According to r2SCAN, the 99Ru Mössbauer spectrum of BIrRu2Zr [P4/mmm] has an isomer shift (IS) at the Ru site relative to Ru metal of -0.27 mm/s, a Ru quadrupole interaction eQV_zz of -0.35 mm/s, a ruthenium electric field gradient (Vzz) of -4.48 ×10²¹ V/m² and an asymmetry parameter of the electric field gradient at Ru of 0.97. At the r2SCAN+rVV10 level, the 99Ru Mössbauer spectrum of C32H32ClN4O4Ru2 [I-4] shows an isomer shift (IS) at the Ru site relative to Ru metal of -0.25 mm/s, a Ru quadrupole interaction eQV_zz of -1.11 mm/s, a ruthenium electric field gradient (Vzz) of -14.3 ×10²¹ V/m² and an asymmetry parameter of the electric field gradient at Ru of 0.21. According to r2SCAN, the 99Ru Mössbauer spectrum of La4RuZn2 [C2/m] has an isomer shift (IS) at the Ru site relative to Ru metal of 0.25 mm/s, a Ru quadrupole interaction eQV_zz of 1.02 mm/s, a ruthenium electric field gradient (Vzz) of 13.2 ×10²¹ V/m² and an asymmetry parameter of the electric field gradient at Ru of 0.71. According to r2SCAN, the 99Ru Mössbauer spectrum of Al5Co4Ru [P4/mmm] has an isomer shift (IS) at the Ru site relative to Ru metal of -0.34 mm/s, a Ru quadrupole interaction eQV_zz of 0.24 mm/s, a ruthenium electric field gradient (Vzz) of 3.08 ×10²¹ V/m² and an asymmetry parameter of the electric field gradient at Ru of 0.74.